Simulation summary

With DFT (r2SCAN), we obtain for Ba on the Si site in silicon carbodiimide nitride [Aea2] (remark: this charge state isn't settled) a nearest-neighbour Ba–N distance, charge state +2 of 2.60 angstrom, a Ba off-site displacement, q = +2 of 1.63 angstrom, a nearest-neighbour Ba–N distance, charge state +1 of 2.59 angstrom and a Ba off-site displacement, q = +1 of 1.64 angstrom.